Simulation summary

[HSE06] BaSrLaAlO5 in Ima2: magnetic moment per atom = 0.00 μB per atom
[HSE06 (on a learned potential's structures, which DFT didn't relax again where its forces were small, with any size correction from that potential's own relaxations, and in HSE06's lattice)] Li7NbO6 in R3 (remark: here with no correction for the supercell's size): HSE06-calculated migration energy E_m of Cu_i along the easiest route = 0.9 eV
[r²SCAN] 6H-GaAs in P63mc, interstitial H: interstitial hydrogen binding energy = -1.92 eV, relaxation volume of one H interstitial = 5.6 Å³, H-induced change in net cell magnetic moment (one atom added) = 0.00 Bohr magnetons
[r2SCAN+rVV10] ordered AlSb0.5As0.5 in Pmn2_1: volume per atom = 25.8 Å3/atom
[r²SCAN] Ni5Pt3(221) surface in Cmmm: energy of fluorine adsorption with the regularized-restored SCAN (r²SCAN) functional = -0.58 eV
[r2SCAN+rVV10] CaFe4(AsO4)2(SO4)4 in Fddd: largest atomic magnetic moment = 3.90 Bohr magnetons, spontaneous magnetization = 0.00 T, energy by which FM order is favored over the best competing order = -20 meV per magnetic atom
[HSE06] Ba7SrPb6Ti2O24 in R3: computed electronic band gap = 1.64 eV
[r2SCAN+rVV10] GdAg15Hg8CdGe7Te16Se16 in P1: volume per atom = 28.3 Å3/atom